Within r2SCAN, RbScHgBr6 in P312, trigonal is found to have a theoretical smallest direct gap of 2.474 eV.
K2CdSnS4 in I-42m, tetragonal was studied in PBEsol, where its volume equals 25 Å³/atom.
Within HSE06, the Hf_Ca defect (3-fold site) in Ca5Au2 in P-1, triclinic (site fraction 1/20) is found to have a density of states within about 0.4 eV of the Fermi level of 0.684 states/eV per atom.
Within r²SCAN+D3(BJ), the Na_Ni defect in O1-nickel dioxide in P-3m1, trigonal (site fraction 1/9) is found to have a net spin moment of the cell of 3 μB and a largest spin moment on one atom of 0.426 μB.